Computed values

CsO<sub>8</sub>P<sub>2</sub>Sb (P-3), -1.6% uniaxial strain along [0001] by DFT-r2SCAN => electron band mass 1.05 m₀